Calculated properties

When MgPt$_{5}$P in P4/mmm, #123 (r2SCAN-relaxed structure) is calculated with HSE06 + Boltzmann transport with a constant mean free path (remark: not checked against measurements), the transverse orbital magnetoresistance ratio averaged over three axes for field times mean free path of 100 T nm is 1.3 %, the transverse orbital magnetoresistance ratio averaged over three axes for field times mean free path of 1000 T nm is 29 %, the orbital magnetoresistance with field parallel to current (average of three axes, B times mean free path = 100 T nm) is 0.36 % and the orbital magnetoresistance with field parallel to current (average of three axes, B times mean free path = 1000 T nm) is 13 %. We ran transition-state theory on r²SCAN+rVV10 on the reaction NMe3 → C3H8N* + H* (by C-H scission; NMe3 = trimethylamine) on Mo(110) (clean surface) (surface cell area 1.12 nm², p = 10 Pa) (remark: this method missed its lab check on sticking probabilities) and found that its Arrhenius activation energy of the reaction from the adsorbed state at 250 °C is 0.47 eV, its log₁₀ of the Arrhenius prefactor for the surface reaction starting from the adsorbed state, in s⁻¹, at 250 °C is 12.5, its log10[k(250 °C)/s⁻¹] for the adsorbed precursor state reacting is 8.0, its lg(k$_{rev}$/s⁻¹), T = 250 °C is -0.6 and its log10 of the reaction probability per impingement at T = 250 °C is 0.0. We ran ωB97M-V//ωB97X-D3(BJ) on the gas-phase dissociative ionization e⁻ + BH2(NCO) → BH2⁺ + NCO + 2 e⁻ (remark: not checked against measurements) and found that its thermodynamic threshold (T = 0 K) is 14.10 eV. When Cu incorporated on the Ba sublattice in tetragonal BaTiO$_{3}$ is calculated with DD-RSH-CAM (remark: the perfect host is probably unstable at 0 K; this method missed its lab check), the maximum stable charge state is 1 e and the lowest stable net charge is -1 e. We ran ωB97M-V/SMD//B3LYP-D4 on the reaction HCl + Si(OH)$_{2}$(OSiH$_{3}$)$_{2}$ → SiH$_{3}$(OH) + SiCl(OH)$_{2}$(OSiH$_{3}$) in aqueous solution (1 M in pure H2O, no dissociation, no explicit solvent waters) (remark: checked against only a few measurements) and found that its Gibbs free energy of reaction at 25 °C is 17.8 kJ/mol and its ΔE$_{elec}$ of reaction is 16.7 kJ/mol. We ran DD-r²SCAN on Mg incorporated on the Al sublattice in theta-Al$_{2}$O$_{3}$ (most stable configuration of each charge state) (remark: not checked against measurements) and found that its relaxation volume for q = -1, E$_{F}$ at the VBM is 5.1 Å3, its relaxation volume in charge state -1 with the Fermi level at the conduction band minimum is -2.2 Å3, its rate of change of the formation energy with equibiaxial tensile strain in (001), charge -1, Fermi level at the top of the valence band is -114 meV/% and its rate of change of formation energy with axial tensile strain, stress applied along [100] only, charge -1, electron chemical potential at the valence band maximum is -19 meV/%. When loss of one H atom from adsorbed Si$_{2}$H$_{6}$ to the surface, forming SiH$_{3}$SiH$_{2}$* and H*, on Si-terminated TaSi$_{2}$(10$\bar{1}$2) is calculated with RPBE//rev-vdW-DF2 (remark: not checked against measurements; an adsorbate has partly split), the energy change of the surface reaction, each species adsorbed on its own is -0.35 eV. When atomic C adsorbed on Ru(10-11) is calculated with r²SCAN+rVV10//rev-vdW-DF2 (remark: the same calculation in rev-vdW-DF2 missed its lab check), the formation energy referenced to gas-phase CH$_{4}$ and H$_{2}$ is 0.51 eV. We ran DFT (r2SCAN) on S on O's site in monoclinic ZrO2 in P21/c (charge +2, on the O site with 3 Zr at 2.05 to 2.16 Å) and found that its Bader atomic charge at a single O site (distance to defect centre: 4.0 Å) is -1.34 e, its Bader atomic charge at a single O site (distance to defect centre: 4.2 Å) is -1.34 e, its Bader atomic charge at a single O site (distance to defect centre: 4.3 Å) is -1.34 e and its Bader atomic charge at a single O site (distance to defect centre: 4.6 Å) is -1.34 e. When Al$_{0.67}$Sc$_{0.33}$N in the flat-layer P6_3/mmc-type hexagonal structure (planarity imposed), 8.33% of cation sites occupied by Y (pinned to the wurtzite polymorph's (0001) surface mesh, biaxial in-plane strain of +1%, cation disorder from a single Al$_{28}$Sc$_{16}$Y$_{4}$N$_{48}$ SQS) is calculated with DFT (LDA) (remark: not checked against measurements), the energy relative to the wurtzite film is 119.7 meV per formula unit. When boron interstitial in the subsurface region of Al(111) (most stable subsurface site at depths of 2.15 to 4.3 Å, 2.0 B per nm²) is calculated with rev-vdW-DF2 (remark: this method missed its lab check on pure metals), the boron absorption energy (gas reference: BH$_{3}$ minus 3/2 H$_{2}$, negative for exothermic uptake) is 0.01 eV. We ran hybrid DFT (HSE06) on interstitial F in amorphous In-Ga-Zn oxide (In:Ga:Zn = 3:2:1) (at a site where it rests at charge -1 as a fluoride ion, with F bonded to Zn at 2.00 Å, In at 2.26 Å, Zn at 2.40 Å, Fermi level at the conduction band minimum, against ½F2) (remark: a learned potential made the glass; not checked against measurements; one site in one model) and found that its defect formation energy E^f[X^q] for q = -1 is -3.04 eV. We ran DFT (r2SCAN) on wurtzite GaN co-doped with Zn (6.25% of cation sites) and W (2.08% of cation sites) (no applied stress, one SQS realization with cell contents Ga$_{44}$Zn$_{3}$WN$_{48}$) (remark: not checked against measurements) and found that its kt2 (electromechanical coupling) is 1.3 %. When the 36 Ga atoms in amorphous In-Ga-Zn oxide (In:Ga:Zn = 1:2:1) (defect-free, quenched sample 1) is calculated with DFT (r2SCAN) (remark: not checked against measurements; a learned potential made the glass), the atom-to-atom spread (1σ) of the initial-state Ga 1s shift is 0.19 eV, the min. Ga 1s ΔE$_{B}$ (initial state, vs. mean) is -0.31 eV and the max. initial-state Ga 1s BE shift (vs. the mean of these Ga atoms) is 0.42 eV. We ran DFT (r2SCAN) on hydrogen interstitial defect in amorphous In-Ga-Zn oxide of metal composition In:Ga:Zn = 1:4:1 (total charge -1, r(H–Ga)₁ = 1.58 Å, r(H–Ga)₂ = 2.12 Å, r(H···O) = 2.67 Å to the nearest O) (remark: a learned potential made the glass; this method's wavenumbers just missed their lab check) and found that its maximum harmonic vibrational wavenumber of H is 1838 cm⁻¹ and its QTAIM charge of H is -0.43 e. We ran ωB97M-V/C-PCM//B3LYP-D4 on the aqueous scission of the silicon–nitrogen bond in Si(CH$_{3}$)(NH$_{2}$)$_{2}$-NHSiH$_{3}$ (a molecular model for SiCN) by HF in the presence of H$_{3}$O⁺ (associative mechanism, not the lowest pathway located, 3 additional explicit waters, preformed etchant complex at 1 mol/L) (remark: this method missed its lab check; ωB97M-V's Si-N barriers are far below those from measured etch rates) and found that its ΔG‡(25 °C, largest rise from reactants or any earlier minimum) is 41.8 kJ/mol. When interstitial H (charge +1) in non-crystalline Ga-Zn oxide of metal composition Ga:Zn = 1:1 is calculated with DFT (r2SCAN) (remark: not checked against measurements; a learned potential made the glass; without the cell's charged background, about 0.2 eV higher per unit of positive charge; with the core hole its sign may differ; some sites include a lasting rearrangement of the glass), the defect-induced change in the average initial-state 1s binding energy of the same non-hydroxyl oxygen atoms within 4 Å of the defect (mean across 7 sites) is 0.13 eV, the initial-state chemical shift of the O 1s binding energy (average for O up to 4 Å from the defect, OH groups excluded, relative to their own defect-free values, lower end of the range over 7 sites) is 0.03 eV and the initial-state O 1s binding energy shift (averaged over non-hydroxyl O within 4 Å of the defect, relative to the same atoms in the defect-free structure, maximum of 7 sites) is 0.25 eV. We ran DFT (r2SCAN) on 3C-SiC (F-43m) with B on 3.7% of the C sites (1.8×10²¹ cm⁻³) (periodic array of neutral dopants, at the undoped r2SCAN lattice, site symmetry -43m) (remark: not checked against measurements) and found that its average bond length around B is 1.930 angstrom, its displacement of the B atom from its ideal lattice site is 0.00 angstrom, its total magnetization per dopant atom is 0.83 Bohr magnetons and its mean undoped-host bond length at the substitution site is 1.887 angstrom. We ran DFT (r2SCAN) on polar orthorhombic (Pca21) HfO$_{2}$ (ε$_{biax}$ = -3%, (001) film, monodomain, axes: 1 long, 3 along P (P = 0 in fluorite)) (remark: not checked against measurements) and found that its substrate-clamped piezoelectric constant d$_{33}$,f in the out-of-plane direction is -0.70 pm/V. We ran PBE0-D3(BJ)//ωB97X-D3(BJ) on the gas-phase reaction MoCp2 + HOSiH2OSiH2OH → MoH(OSiH2OSiH2OH)Cp2 (second reactant: a molecular model of a pair of neighbouring silanols; surface modeled: silica) (remark: not checked against measurements; a proton relay through the neighboring OH wasn't searched, and can be far lower) and found that its enthalpy of activation at 298 K (triplet pathway, from separated reactants) is 59.4 kJ/mol. When a RuO$_{2}$(101)/PbZr$_{0.5}$Ti$_{0.5}$O$_{3}$(001)/RuO$_{2}$(101) capacitor (P4mm film, O-terminated electrodes) under short-circuit conditions (11 cation planes thick, ending in PbO, ordered alloy, rutile RuO2 strained to fit the film, single domain) is calculated with LDA on r²SCAN+rVV10 geometries (remark: the same calculation in HSE06 missed its lab check; the electrode is strained by up to 5.5%; an interface reacted), the electron injection barrier at the electrode from which the polarization points away is 1.52 eV, the Schottky barrier for electrons Φ$_{Bn}$ (P toward the contact) is 0.79 eV, the Schottky barrier for holes Φ$_{Bp}$ (P away from the contact) is 0.83 eV and the hole Schottky barrier height with polarization pointing toward the interface is 1.56 eV. When a Ga atom (bonded to 4 O; 3.77 Å from the defect) at interstitial H (charge -1; as H on metal; nearest metals Zn at 1.6 Å, Zn at 1.7 Å, Zn at 2.4 Å, Zn at 2.8 Å and Ga at 3.5 Å) in non-crystalline Ga-Zn oxide of metal composition Ga:Zn = 2:1 is calculated with DFT (r2SCAN) (remark: such values missed their lab check; a learned potential made the glass; usually not the lowest form at this charge; includes a lasting rearrangement of the glass), the ⁷¹Ga C_Q is 22.2 MHz and the quadrupolar asymmetry parameter η$_{Q}$ is 0.47. We ran LAK on r²SCAN geometries on Be-doped InGaZnO$_{4}$ (R3m, 25% of Zn sites substituted, 3.1×10²¹ cm⁻³) (ordered uncharged dopants in a crystal with separate gallium and zinc layers, r2SCAN-optimized lattice of the undoped material, spin-orbit effects ignored) (remark: not checked against measurements) and found that its number of free carriers per dopant atom in the host bands is 0.00. We ran optB88-vdW//r²SCAN+rVV10 on the reaction [C4H12NSi]* + MoCp2H2 → H* + [C4H12NSi]MoH(C5H5)2* (MoCp2H2 = bis(cyclopentadienyl)dihydridomolybdenum) at a full inhibitor layer of bis(dimethylamino)dimethylsilane (bound by SiMe2(NMe2)2 → SiC4H12N* + C2H6N*; 1.3 per nm²) on bare W(110) (1.48 nm² cell) (remark: not checked against measurements; from a constrained structure, not a true saddle) and found that its energy of the transition state with respect to the separated reactants is 2.27 eV and its transition-state energy relative to the adsorbed state is 3.08 eV. When an extra O atom in amorphous W2C (mean over cells) is calculated with DFT (r2SCAN) (remark: not checked against measurements; a learned potential made the glass), the zero-point correction to the solution energy at the most stable site (from triplet O2 gas) is 0.04 eV. When the reaction NH* + O* → OH* + N* on Al-terminated γ-TiAl(110) is calculated with optB88-vdW//rev-vdW-DF2 (remark: not checked against measurements), the energy change of the surface reaction, each species adsorbed on its own is 0.65 eV. When the reaction H* + H* → H2(g) (recombinative desorption) at two neighbouring top atoms (N-H and N-H) on H-precovered GaN(000$\bar{1}$) (75% H coverage of the top-layer atoms, lateral cell area 1.05 nm²) is calculated with transition-state theory on r²SCAN+rVV10 (remark: this method missed its lab check on barriers; a lower path may exist; a spin crossing wasn't calculated; an unconfirmed saddle), the log k (base 10, s⁻¹), 700 °C is -11.6, the log k (base 10, s⁻¹), 900 °C is -7.0 and the log k (base 10, s⁻¹), 1100 °C is -3.8. We ran r²SCAN+rVV10 on a rearranged form of amorphous Ta2O5 with OH, after adsorbing 3.1 HF per nm² (1.27 nm² cell) (remark: one patch of a glass that a learned potential made) and found that its ΔE$_{vac}$ vs. the unmodified surface (referenced to the potential deep in the slab) is 0.42 eV. We ran rev-vdW-DF2 on the loss of the N(CH$_{3}$)$_{2}$ ligand from Al(N(CH$_{3}$)$_{2}$)(CH$_{3}$)* to form Al(CH$_{3}$)* and N(CH$_{3}$)$_{2}$* on the Al-terminated (110) surface of Al$_{3}$Ta and found that its Al–N distance in the transition state, breaking bond is 3.01 angstrom, its absolute value of the transition-state imaginary frequency, frozen slab is 154 cm⁻¹, its net atomic Bader charges summed over the adsorbate in the transition state is -0.57 e and its E$_{ZPE}$(TS) − E$_{ZPE}$(IS) is -0.04 eV. We ran r²SCAN+rVV10 on a freestanding Hf$_{0.5}$Zr$_{0.5}$O$_{2}$ membrane with (101) faces and 6 cation layers, derived from the tetragonal P42/nmc polymorph (Miller indices referred to a 3.6 × 3.6 × 5.2 Å cell, alternating Hf and Zr planes, clean surface) (remark: not checked against measurements) and found that its vertical distance from cation layer 1 to cation layer 2, counted from the surface and averaged over the upper and lower faces is 2.890 angstrom, its vertical distance from cation layer 2 to cation layer 3, counted from the surface and averaged over the upper and lower faces is 2.938 angstrom and its vertical distance from cation layer 3 to cation layer 4, counted from the surface and averaged over the upper and lower faces is 2.939 angstrom. When Zn incorporated on the Pb sublattice in tetragonal perovskite PbTiO$_{3}$ (Δμ$_{i}$ = 0 for all elements, relative to the elemental phases) is calculated with r²SCAN with HSE06 band edges (remark: not checked against measurements), the formation energy for E$_{F}$ in the middle of the band gap is 0.60 eV and the ground-state defect charge for E$_{F}$ − E$_{V}$ = E$_{g}$/2 is 0.00 e. We ran optB88-vdW//rev-vdW-DF2 on loss of one I atom from adsorbed AlHI$_{2}$ to the surface, forming AlHI* and I*, on Al-terminated Al$_{3}$Ti(110) (remark: this method puts whole depositions too far uphill) and found that its energy change of the surface reaction, each species adsorbed on its own is 0.24 eV.